Simulation summary

formula  symmetry  system  lab value  theory  remark  result
orthorhombic Ga₂CuAuLa  Cmme  substitutional Zn on the Au site, 1 in every 6 substituted  -  DFT (r2SCAN)  -  substitution energy E_sub 0.26 eV
trigonal InBi₂Sb₃Te₉  P3m1  neutral Sb self-interstitial, 45-atom supercell, elemental reference states  -  r²SCAN+D3(BJ)  doubtful: a label or description may not fit the structure that was computed  defect formation enthalpy ΔH_f 1.56 eV
monoclinic Ga₆Zr₉HfO₂  C2/m  intermediate defect pair  -  r²SCAN+SOC  doubtful: it includes the strain energy of another functional's geometry  pair interaction energy E_int (negative values indicate attraction) 0.006 eV
rhombohedral Bi₃Sr₃BaLiO₁₂  R-3m  -  -  MACE-MPA-0+D3(BJ) (machine-learned potential)  -  maximum phonon frequency at Γ (simulation cell) 723.1 cm^-1
Au6Ag2In  C2/m  (010) surface, 6.3 Å film  -  hybrid DFT (HSE06)  -  electron work function 4.61 eV
tetragonal Pd₆MnTa  P4/mmm  substitutional Hf on the Ta site, 1 in every 4 substituted  -  DFT (r2SCAN)  -  near-Fermi-level density of states (DOS, window half-width ≈ 0.4 eV) 0.498 states/eV per atom; spin polarisation near the Fermi level 7.25 %; total magnetization of the cell 18.15 Bohr magnetons; largest single-site spin moment (m_max) 4.348 Bohr magnetons
tetragonal Sn₄Au₅  I4/m  (001) surface, 8.1 Å slab  -  DFT (PBEsol)  -  avg. NN distance r_NN 2.709 Å; separation of the film's two opposite outermost atomic planes 7.418 Å; minimum distance between any two atoms 2.674 Å
rhombohedral Zn₃Hg₂Se₂Te₃  R3m  (11-20) surface, 4.3 Å slab  -  BEEF-vdW  -  E_vac − E_CBM 3.96 eV
CuCoS2  -  (11-20) film, about 12 Å thick (on the ordered crystal's own axes), with Ni for the outermost Co  -  HSEsol  -  calculated band gap 0.00 eV
Hf2TiSi2  P4/mbm  neutral Si vacancy, 30-atom cell, from the pure elements  -  DFT (PBEsol)  -  defect formation enthalpy ΔH_f 3.73 eV
monoclinic SnZn₅La₂  P2₁/m  substitutional Y on the La site (15-fold site), 1 in every 8 substituted  -  DFT (r2SCAN)  -  substitution energy E_sub 0.03 eV
zinc-blende cadmium telluride  F-43m  substitutional Nb on the Cd site, 12.5% Nb-doped  undoped CdTe (F-43m): band gap 1.56 eV (0 K)  MS0  -  calculated width of the largest electronic gap close to E_F 0.319 eV; calculated gap between the highest occupied and lowest unoccupied levels 0.000 eV